Simulation summary

1. O3 Sc1 Y1 (Ibca): a photodiode's simulation (drift-diffusion, with HSE06's gap and AMSET on r2SCAN's bands) quantum efficiency under 193 nm illumination 100 %